First-principles data

According to hybrid DFT (HSE06), Ge on Al's site next to Mg on Al's site in α-Al2O3 (R-3c) (charge -1, spin 1/2, about C3 symmetry, nucleus: Al with 6 O at 1.83 to 1.99 Å, 2.83 Å from the atom with the most spin, mean of 3 alike) (remark: this charge is never the stable one) has a quadrupole coupling eQVzz/h of ²⁷Al of 3.04 MHz, a field-gradient asymmetry η of 0.33, a net spin on the atom (in its Voronoi cell) of -0.001 electrons and a net p spin on the atom (in its PAW sphere) of -0.001 electrons. At the r2SCAN+rVV10 level, a C atom (bonded to 3 H and N; C-N 1.47 Å; one of 9 alike) of intact adsorbed Ta(NMe2)5 on clean β-Si$_3$N$_4$(0001) slab (surface concentration Γ = 0.67 nm⁻²) (remark: the surface is metastable, as it has a lower form; at best metastable, as a reacted form is lower) shows a shortest bond length C-H of 1.08 Å, a longest bond length C-H of 1.10 Å and a height above the adsorbate-free surface's top heavy atom of 5.0 Å. At the HISS + transition-state theory with r2SCAN prefactors level, a substitutional H on an O site in amorphous tin zinc oxide (Sn/Zn = 1/1) (site-averaged) (remark: a learned potential made the glass; not checked against measurements; only 4 of 12 sites gave a value) shows a log10 of the lowest-barrier hop's rate per second (charge +1, H moves among the metals, at 100 °C) of -4.4, a log10 of the lowest-barrier hop's rate per second (charge +1, H moves among the metals, at 250 °C) of 0.6 and a log10 of the lowest-barrier hop's rate per second (charge +1, H moves among the metals, at 400 °C) of 3.4. According to HISS, substitutional zinc (Zn_Hf) near the interface in an amorphous HfO$_2$-on-InGaZnO$_4$ stack, both layers amorphous (5.5 Å deep into the amorphous HfO$_2$ from interface 2, 7-fold coordinated by O, Fermi level at a-InGaZnO$_4$ VBM, hcp Zn and hcp Hf as references) (remark: one site in one model; a hybrid's energy for a metal is a doubtful reference; not checked against measurements) has a formation energy (charge 0) of 9.55 eV, a formation energy (charge -1) of 12.46 eV and a formation energy (charge -2) of 14.14 eV. According to DFT (r2SCAN), substitutional Ni on the Ti site (Ni$_{Ti}$) in anatase O$_2$Ti (M$_{tot}$ = 1 μ_B at q = +1, M$_{tot}$ = 0 μ_B at q = 0) (remark: the same atoms are lower as another defect; such barriers missed their lab check, and real ones can be far lower) has a classical capture barrier from the configuration-coordinate curves (electron capture at charge +1) of 0.40 eV. At the r2SCAN ΔSCF level, an O atom (neighbours Ga at 1.85 Å (which has 4 O), Zn at 2.02 Å (4 O), Ga at 2.15 Å (6 O), In at 2.17 Å (5 O); 3.77 Å from the defect) at an O vacancy (charge +2; the missing O was bonded to 1 In, 2 Ga and 1 Zn; nearest metals In at 2.0 Å, Ga at 2.0 Å, Zn at 2.2 Å, Ga at 2.4 Å and Ga at 3.4 Å) in amorphous oxide with a metal composition of In:Ga:Zn = 2:3:1 (remark: not checked against measurements; a learned potential made the glass; includes a lasting rearrangement of the glass; without the cell's charged background, about 0.2 eV higher per unit of positive charge) shows a core-level O 1s binding-energy shift (relative to its element's mean in the defect-free film) of 0.25 eV. According to DFT (r2SCAN), an O atom (bonded to 2 In and 2 Zn at 1.91 to 2.25 Å) in amorphous In-Ga-Zn oxide (In:Ga:Zn = 2:1:3) (defect-free, quenched sample 3) (remark: such values missed their lab check; a learned potential made the glass) has a quadrupole coupling C_Q of ¹⁷O of -1.73 MHz and a field-gradient asymmetry η of 0.49. At the r2SCAN+rVV10 level, the band of the umbrella of CH3 bonded to O (one mode per cell) at the reacting site after the step O-HfCl3* + MeOH → O-HfCl2(OMe)* + HCl (earlier: HfCl4 binds at O-H and loses Cl as HCl) on α-cristobalite SiO2(101) with 4.9 single silanols per nm² (1.6 nm² cell) (remark: such values missed their lab check in r2SCAN+rVV10; the product may have lower forms) shows a harmonic wavenumber of 1468 cm-1 and a harmonic wavenumber with D in place of H of 1093 cm-1. According to DFT (r2SCAN), S migration by the interstitial mechanism in Ni3Al (Pm-3m) (at the highest saddle for diffusion in three dimensions, S next to 5 Ni and 2 Al, host Ni displaced off the lattice sites) (remark: run without spin, though r2SCAN would give the crystal moments; rough, from a coarse k-mesh) has a relaxation volume of 21.1 Å³. According to DFT-PBEsol, KNbO$_3$ in its perovskite form (R3m phase, (111) film, biaxial strain of -2%, a ≤ b ≤ c in pseudocubic notation) (remark: the same calculation in PBEsol on the r2SCAN+rVV10 structure missed its lab check) has an optical permittivity along a of 5.71, an optical permittivity along b of 5.71 and an optical permittivity along c of 5.71. At the rev-vdW-DF2 level, Si$_3$H$_8$/Si-terminated Mo$_3$Si(110) with an Cl precoverage of 8.9 nm⁻² (periodic surface cell of 1.35 square nanometres) shows a net Bader charge on the adsorbate of 0.02 e, a work function change on adsorption of -0.03 eV and a highest harmonic wavenumber of the adsorbate of 2161 cm-1. According to ωB97X-D3(BJ), the TS of the protolysis Ga(CH$_3$O)$_2$(CH$_3$)(g) + CH$_3$OH(g) → Ga(CH$_3$O)$_3$(g) + CH$_4$(g) (S = 0 pathway) has a magnitude of the imaginary frequency of 1428 cm-1, a Ga-H distance (additional bond between the two reactants) of 1.85 Å, a Ga-H Mayer bond order (additional bond between the two reactants) of 0.14 and a total Hirshfeld charge on the first reactant's atoms of 0.01 e. According to hybrid DFT (HSE06), substitutional H on the O site (H$_{O}$) in baddeleyite (O$_2$Zr) (3-fold O site, q = -1) has a distance from H to Zr (the nearest Zr) of 2.05 Å, a stretching force constant between H and Zr (the nearest Zr) of 2.4 eV/Å², a distance from H to Zr (the 2nd nearest Zr) of 2.13 Å, a stretching force constant between H and Zr (the 2nd nearest Zr) of 1.5 eV/Å², a distance from H to Zr (the 3rd nearest Zr) of 2.16 Å and a stretching force constant between H and Zr (the 3rd nearest Zr) of 0.8 eV/Å². At the HSE06 on r2SCAN geometries level, an O atom (bonded to 3 Ga; 2.75 Å from the defect) at an O vacancy (charge 0; the missing O was bonded to 3 Ga; nearest metals Ga at 1.4 Å, Ga at 1.7 Å, Ga at 2.5 Å, Ga at 3.3 Å and Ga at 3.4 Å) in glassy Ga$_2$O$_3$ (remark: such values missed their lab check; a learned potential made the glass) shows a quadrupole coupling C_Q of ¹⁷O of 5.62 MHz. According to binary-encounter-Bethe (BEB) theory on G0W0 levels//ωB97X-D3(BJ), gaseous TiH3(SH) (name: trihydrido(sulfanyl)titanium) (remark: not checked against measurements) has an electron-impact ionization rate coefficient (Maxwellian electrons, kT = 2 eV) of 2.8e-16 m³/s, an electron-impact ionization rate coefficient (Maxwellian electrons, kT = 3 eV) of 2.4e-15 m³/s, an electron-impact ionization rate coefficient (Maxwellian electrons, kT = 5 eV) of 1.6e-14 m³/s and an electron-impact ionization rate coefficient (Maxwellian electrons, kT = 10 eV) of 7.5e-14 m³/s. At the binary-encounter-Bethe (BEB) theory on G0W0 levels//ωB97X-D3(BJ) level, gaseous Bi(NH2)3 (name: triamidobismuth) (remark: not checked against measurements) shows a total electron-impact ionization cross section at 10 eV of 0.306 Å², a total electron-impact ionization cross section at 12 eV of 1.24 Å², a total electron-impact ionization cross section at 15 eV of 3.04 Å², a total electron-impact ionization cross section at 20 eV of 6.05 Å², a total electron-impact ionization cross section at 30 eV of 10.1 Å² and a total electron-impact ionization cross section at 50 eV of 13.2 Å².